First-principles data

Task: estimate the r2SCAN result for L12-ordered AuFe3.
Answer: net moment 2.2 μB/atom

Task: estimate the DD-r2SCANH with spin-orbit coupling result for O5Pb2Te (C2/c).
Answer: calculated band gap 3.8 eV

Q: What does derived from diffusion Monte Carlo on cohesion (with LDA's fixed nodes) and from the RPA on formation and cohesion (on r2SCAN's orbitals) give for Na3AlAs2 (Ibam)?
A: The shortfall of the RPA's cohesive energy is 0.10 eV per atom.

Task: estimate the r2SCAN+DMFT at 600 K with a fixed double counting, paramagnetic result for FeGa6Si2 (P-62m).
Answer: paramagnet's gap by DMFT 0.0 eV and mass enhancement by DMFT 1.38

Task: estimate the r2SCAN result for the (1 0 0) ordered Al2CSe0.5S0.5 surface (I-4).
Answer: surface energy 1.9 J/m2

Task: estimate the r2SCAN result for Nd3P2Te (P-3m1).
Answer: volume 28 Å³/atom

Task: estimate the r2SCAN+U result for CoF6NiRb (Imma).
Answer: net moment 0.2 μB/atom

Q: What does r2SCAN give for Ge4Hf2Ti3 (P21/c)?
A: The density is 8.70 g/cm³, the energy above competing phases is -58 meV/atom, the cohesive energy is 5.52 eV/atom and the states at Fermi level is 0.60 per eV per atom.